| Formula | Space group | Case | Theory | Remark | Result |
|---|---|---|---|---|---|
| monoclinic SrSn3S4 | Pm, No. 6 | Sn-site In (In(Sn)), 1b position, fractional coordinates 0.72, 0.5, 0.24, optimal growth conditions for forming the defect | r2SCAN+rVV10 with HSE06 band edges | further charges may be stable | formation energy with Fermi level at valence band top (charge +1) 0.61 eV; formation energy with Fermi level at valence band top (charge 0) 0.71 eV; formation energy with Fermi level at valence band top (charge -1) 0.82 eV |
| hexagonal Mn3Sn2Ge (10-11) | P6/mmm, No. 191 | terminated by a half-occupied layer of Mn, with Sn beneath | r²SCAN | - | outer atoms move out from slab middle (Mn) -0.04 Å |
| SmRhZn | Pnma | (001) surface, ending in Zn over Rh | r²SCAN | - | outer atoms move out from slab middle (Zn) -0.09 Å |
| trigonal Bi2SbSe3 (0001) | P-3m1, No. 164 | Se-terminated, with Bi, Se, Bi, Se and Sb beneath | r2SCAN+rVV10 | - | cleavage energy 19.0 meV/Å²; tensile surface stress averaged over directions 0.1 N/m |